Calculated properties

Task: estimate the r²SCAN+rVV10 result for the band of the Si-O stretch of OH bonded to Si (mixed with the bend of OH bonded to Si; motion of the slab's own bonds; one mode per cell) on amorphous SiO2 slab terminated with 2.1 O-Si(CH3)3 and 2.1 OH per nm² of surface (1.5 nm² cell) (remark: not checked against measurements; one small patch, and a learned potential made the glass).
Answer: IR intensity per cell from the dynamic dipole normal to the surface 2.2 km/mol

Q: What does r²SCAN+rVV10 give for a C atom (bonded to 2 H, C and Al, and to Mo of the surface; one of 3 alike) of intact adsorbed AlEt3 on bare Mo(110) (coverage 0.89 per nm²) (remark: at best metastable, as a reacted form is lower)?
A: The min. C-H bond distance is 1.10 angstrom, the max. C-H bond distance is 1.14 angstrom, the bond distance R(C–C) is 1.53 angstrom, the length of the C–Al bond is 2.02 angstrom, the C–Mo bond length to the surface is 2.61 angstrom and the height h above the top non-H atom of the adsorbate-free slab is 2.7 angstrom.

Q: What does r²SCAN+rVV10 give for an orthorhombic (Pca2_1) ZrO2(111) ferroelectric capacitor with Mo-terminated MoN(0001) electrodes at zero bias (6 cation planes thick, NiAs-type MoN strained to fit the film, abrupt single-domain model, polarization counted from cubic fluorite, at the interface that the polarization points away from) (remark: not checked against measurements; the film became distorted at an interface)?
A: The number of contacts per unit area between film O and electrode Mo atoms is 15.3 per nm², the minimum O(film)–Mo(electrode) interatomic distance d_min is 2.02 angstrom, the mean interfacial bond length between film O and electrode Mo is 2.20 angstrom, the number of contacts per unit area between film Zr and electrode Mo atoms is 30.6 per nm², the minimum Zr(film)–Mo(electrode) interatomic distance d_min is 2.97 angstrom and the mean interfacial bond length between film Zr and electrode Mo is 3.36 angstrom.

Q: What does harmonic transition-state theory on rev-vdW-DF2 give for RhF(ads) → Rh(ads) + F(ads) on N-covered Rh(111) (6.0 N atoms/nm²) (1.01 nm² cell) (remark: this method missed its lab check on clean surfaces' barriers; the layer has a lower arrangement that the search missed)?
A: The log10 k_f(200 °C) in s⁻¹ is 3.8, the log10 k_f(300 °C) in s⁻¹ is 5.3, the log10 k_f(400 °C) in s⁻¹ is 6.3 and the log10 of the reverse reaction rate per site in s⁻¹ at unit coverages and 300 °C is 8.9.

Task: estimate the rev-vdW-DF2 result for CH3CH adsorbed on RhSi(011) (MnP type, b < a < c setting) with Si termination.
Answer: shortest C–Si bond length between adsorbate and surface 1.84 angstrom, shortest C–Rh bond length between adsorbate and surface 2.23 angstrom, d_max(C-H) within the adsorbate 1.11 angstrom and length of the C–C bond in the adsorbed state 1.50 angstrom

Task: estimate the RPBE//rev-vdW-DF2 result for the reaction SiI3CH3* → CH3* + SiI3* on Si-terminated Mo3Si(110).
Answer: reaction barrier measured from the adsorbed reactant 1.79 eV and saddle-point energy with respect to the gaseous reactant 1.28 eV

Task: estimate the r²SCAN on HSE06 geometries result for substitutional platinum on the gallium site (Pt_Ga) in InGaZnO4 (space group P2/m) (Ga and Zn ordered in rows, charge +2, spin 1/2, about C1 symmetry, nucleus: Zn with 4 O at 1.94 to 2.10 Å, 3.51 Å from the atom with the most spin).
Answer: eQV_zz/h (⁶⁷Zn) 27.9 MHz and spin-up minus spin-down electron count in the atom's Voronoi cell 0.014 electrons

Q: What does HSE06-D3(BJ)//r²SCAN+rVV10 give for the etch step (*Si)SiH2(OH) → *Si(OH) + SiH2(g) (SiH2 leaving) on Si(111), with one H on each top Si atom (1.15 nm² cell) (remark: r2SCAN+rVV10 missed its lab check on barriers; the products lie above the transition state; the saddle covers only part of the step)?
A: The activation barrier is 1.96 eV.

Q: What does ωB97X-D3(BJ) give for gaseous SiH2(NHMe2) (name: (dimethylamine)dihydridosilicon)?
A: The zero point energy (ZPE) is 3.047 eV.

Q: What does optB88-vdW//rev-vdW-DF2 give for scission of surface-bound CNH into surface-bound NH and a carbon adatom on the Si termination of NbSi2(10-12) (remark: the same calculation in rev-vdW-DF2 missed its lab check)?
A: The reaction barrier measured from the adsorbed reactant is 1.27 eV.

Q: What does BEEF-vdW on rev-vdW-DF2 geometries give for an ordered monolayer of the alcohol C4H10O (R-OH → RO* + H*, R = butyl, H* on a surface anion) on bare monoclinic HfO2(001) (remark: this kind of calculation missed its lab check)?
A: The more stable of the coverages 2.53 and 3.79 by energy per molecule is 2.53 molecules/nm².

Q: What does DFT-PBEsol give for argon in an interstitial position (Ar_i) in diamond-cubic Ge (in the lowest form on its migration path) (remark: the same calculation in r2SCAN missed its lab check)?
A: The V_rel (q = 0) is 28.6 Å^3.

Q: What does ωB97M(2)//PBE0-D3(BJ) give for the gas-phase reaction SiCl3OH → SiCl2O + HCl (remark: not checked against measurements)?
A: The heat of reaction, ΔH, at 298 K is 277.4 kJ/mol.

Task: estimate the r²SCAN with HSE06 band edges result for substitutional scandium on the aluminum site (Sc_Al) in zinc blende AlAs (in the growth that favours it most, with chemical potentials relative to the elements of -3.19 eV for Sc and -1.25 eV for Al) (remark: not checked against measurements).
Answer: formation energy in the 0 charge state with the Fermi level at the valence band maximum 1.48 eV and defect formation enthalpy with the Fermi energy at midgap 1.48 eV

Task: estimate the transition-state theory on r²SCAN+rVV10 result for the reaction Si-C + H2O → Si-OH + H-C of one molecule with one Si-C bond in amorphous SiOCN with 11% H (modelled as Si40O40N18C10H14) (at one 1.98 Å bond picked for a low transition state and for a low product, with the attacked Si bonded to 2 O, 1 N and 1 C, and the leaving C to 2 H and 2 Si at angles of 97°, 109° and 140° to the bond) (remark: not checked against measurements; the glass is a bond-switching model; no tunnelling or back reaction).
Answer: pre-exponential factor including the ZPE term at 900 °C (log10 of the value in s⁻¹) 12.8

Task: estimate the B2GP-PLYP-D3(BJ)//ωB97X-D3(BJ) result for the gas-phase dissociative electron attachment e⁻ + SiH3OO → SiH3O + O⁻ (parent molecule: silylperoxyl radical) (remark: not checked against measurements).
Answer: thermochemical threshold E_th(0 K) 1.15 eV

Task: estimate the B2GP-PLYP-D3(BJ)//ωB97X-D3(BJ) result for the gas-phase ion-pair formation e⁻ + PO(OH) → PO⁺ + OH⁻ + e⁻ (remark: not checked against measurements).
Answer: thermochemical threshold E_th(0 K) 11.30 eV

Q: What does hybrid DFT (HSE06) give for Li2AuBi (space group F-43m) (r2SCAN structure) (remark: the lattice has imaginary phonons at 295 K in one or more functionals)?
A: The ρ₀λ product (constant mean free path approximation) is 44.2 ×10⁻¹⁶ Ω m².

Q: What does rev-vdW-DF2 give for N/Ti-terminated TiN(100) with adsorbed CHC?
A: The shortest C–Ti bond length between adsorbate and surface is 2.12 angstrom, the length of the C–C bond in the adsorbed state is 1.23 angstrom and the C–H bond distance in the adsorbate is 1.07 angstrom.

Task: estimate the r²SCAN+rVV10 result for a surface Ge atom (bonded to H and 2 Ge, and to C of the adsorbate; 0.1 Å above the adsorbate-free surface's top heavy atom) beside reacted CO (inserted into a surface Ge-Si bond) on H-terminated Si0.5Ge0.5(100)-(2×1) (one H per dimer atom) (coverage 0.82 per nm²) (remark: one random arrangement of the alloy; other products may be lower).
Answer: length of the Ge–H bond 1.54 angstrom, bond distance R(Ge–Ge) 2.44 angstrom and r(Ge_surf–C_ads) 2.06 angstrom

Task: estimate the DFT (LDA) result for ZrO2 (polar orthorhombic Pca2₁) doped with Ni on 3.12% of the cation sublattice and charge-balanced by vacancies on 1.56% of O sites (stress-free, one quasi-random Zr31NiO63 cell) (remark: not checked against measurements).
Answer: unit-cell parameter a 5.208 angstrom, lattice parameter b 5.012 angstrom and cell length c 5.041 angstrom

Q: What does r²SCAN+rVV10 on r²SCAN geometries give for one impact of a neutral 6.8 eV Xe atom on clean Pt(111) (incident at 45° from the normal, on a line that passes 1.08 Å from Pt at the top and 1.87 Å from Pt at the top, slab at 0 K, at the moment of the greatest force on the projectile) (remark: not checked against measurements; one trajectory, not a mean)?
A: The potential energy referenced to the undisturbed surface and a distant projectile is 2.52 eV.

Q: What does hybrid DFT (HSE06) give for substitutional fluorine on the carbon site adjacent to a missing carbon atom (F_C–v_C) in 4H-SiC (space group P63mc) (4H polytype, charge +2, spin 1/2, on the quasi-cubic site of C and the quasi-cubic site of C, about C1 symmetry, nucleus: Si with 4 C at 1.88 to 1.89 Å, 6.26 Å from the atom with the most spin) (remark: the isotropic part lacks core polarization)?
A: The ²⁹Si Fermi contact term is -15.6 MHz and the anisotropic HF interaction constant b for ²⁹Si (defined by A∥ = a + 2b) is -2.32 MHz.

Q: What does DFT (r2SCAN) give for interstitially incorporated K in amorphous TiSi2O6 (Fermi level at mid-gap) (remark: not checked against measurements; a learned potential made the glass)?
A: The charge state with the lowest formation energy is 1 e.

Task: estimate the DFT (r2SCAN) result for substitutional carbon on the nitrogen site (C_N) in β-Si3N4 (charge -1, on the N site with 3 Si at 1.73 to 1.74 Å, atom: N with 3 Si at 1.71 to 1.75 Å, 2.8 Å from the defect).
Answer: ground-state Bader charge of N -2.32 e and Bader charge difference Δq of N (defective minus pristine crystal) -0.01 e

Task: estimate the DFT (r2SCAN) result for an O atom (of a hydroxyl; neighbours In at 2.23 Å (which has 6 O), In at 2.26 Å (6 O), In at 2.29 Å (6 O); H at 0.973 Å; 0.97 Å from the defect) at interstitial H (charge -1; as a hydroxyl; nearest metals In at 2.7 Å, In at 2.9 Å, In at 2.9 Å, In at 3.0 Å and In at 3.2 Å) in a-In2O3 (remark: not checked against measurements; a learned potential made the glass; the structure isn't a minimum in HSE06; it may ionize in a larger cell; metals trap two of the electrons, and in HSE06 such forms are almost never as stable as charge +1; includes a lasting rearrangement of the glass; without the cell's charged background, about 0.2 eV higher per unit of positive charge; with the core hole its sign may differ).
Answer: initial-state ΔBE(O 1s) vs. the O mean in the defect-free film 0.59 eV and defect-induced initial-state shift in the O 1s binding energy of the same atom 0.82 eV

Q: What does DFT (r2SCAN) give for an O atom (bonded to 2 In and 2 Zn; to 1 In and 2 Zn without the defect; 3.06 Å from the defect) at an O vacancy holding one H (charge +1; as H on metal; the missing O was bonded to 2 In and 2 Zn; nearest metals In at 1.9 Å, Zn at 2.5 Å, In at 2.6 Å, Zn at 3.0 Å and Zn at 3.4 Å) in a-In–Ga–Zn–O with cation ratio In:Ga:Zn = 1:1:2 (remark: not checked against measurements; a learned potential made the glass; without the cell's charged background, about 0.2 eV higher per unit of positive charge; with the core hole its sign may differ)?
A: The initial-state ΔBE(O 1s) vs. the O mean in the defect-free film is -0.10 eV and the defect-induced initial-state shift in the O 1s binding energy of the same atom is 0.11 eV.

Q: What does r²SCAN+rVV10 give for a single Ru adatom on the Ru/Cu(100) surface alloy with 25% Ru in the top layer (remark: not checked against measurements; the slab's magnetism may be an artefact; the added element's arrangement is assumed)?
A: The minimum activation energy for surface diffusion by hopping is 0.956 eV and the E_a (exchange mechanism, adatom with surface atom) is 0.377 eV.

Q: What does a collision-limit estimate on r²SCAN-D4//PBE0-D3(BJ) give for the gas-phase reaction MoF2Cl3 → MoFCl3 + F (remark: not checked against measurements)?
A: The upper limit of log10 k∞ (k∞ in s⁻¹) at 200 °C is -23.4, the upper limit of log10 k∞ (k∞ in s⁻¹) at 300 °C is -16.3 and the upper limit of log10 k∞ (k∞ in s⁻¹) at 400 °C is -11.4.

Q: What does RPBE ΔSCF on r²SCAN+rVV10 geometries give for a C atom (bonded to O and Co, and to O of the surface) of intact adsorbed CoCp(CO)2 on Ir(111), with a quarter layer of O in fcc hollows (2×2) (coverage 0.98 per nm²) (remark: its lab check passed, but had no case like this; partly dissociated, with a bond stretched by over 18%; at best metastable, as a reacted form is lower; a bond of the surface opens)?
A: The C 1s binding energy (referenced to the Fermi level, calibrated to one measured line) is 286.14 eV.

Task: estimate the rev-vdW-DF2 result for FeB-type TiSi.
Answer: minimum Si-Si distance 2.406 angstrom, nearest Si–Ti separation 2.553 angstrom and minimum Ti-Ti distance 3.195 angstrom

Task: estimate the DD-PBE0 result for vacant O site in amorphous In–Ga–Zn oxide (In:Ga:Zn = 2:3:1) (174-atom sample no. 8, Fermi level at the conduction band minimum, against ½O2) (remark: a learned potential made the glass; not checked against measurements; corrected for the glass's own relaxation).
Answer: site-minimum formation energy, charge +2 3.06 eV